Computed values

Ru(tmm)(CO) adsorbed on Al/Ru-terminated RuAl(110), tmm: trimethylenemethane | rev-vdW-DF2 | intra-adsorbate C–H bond length: 1.15 angstrom | intra-adsorbate C–O bond length: 1.19 angstrom